Simulation summary

Ti2VSi2 in P4/mbm, -0.5% uniaxial strain along [110] by optB86b-vdW -> electronic density of states near the Fermi level (within about 0.2 eV) 0.552 states/eV per atom
HfTiSi2O8 in C222 by r2SCAN+D3(BJ)-ATM -> calculated smallest direct gap 2.823 eV
AgAu5 in P-62m, no. 189, [0001]–[11-20] shear strain: +1.5% by DFT (PBEsol) -> electronic density of states near the Fermi level (within about 0.2 eV) 0.293 states/eV per atom, strain energy 0.309 meV atom⁻¹, shearing stress 0.395 GPa
ZrHf2S2Se4 in C2/m, no. 12, biaxially strained by -3% in the (001) plane, cell otherwise fixed by PET-OMat-S+D3(BJ) (machine-learned potential) (remark: without LO-TO splitting) -> ω_max(Γ) 320 cm⁻¹